First-principles data

MgZnSe2 (space group #115), In atom occupying a Zn lattice site (In_{Zn}), an ordered alloy | r2SCAN+rVV10 (remark: this charge state isn't settled) | distance from the In atom to its nearest neighbour, Se (charge 0): 2.75 Å | displacement of the In atom from the lattice site (charge 0): 0.02 Å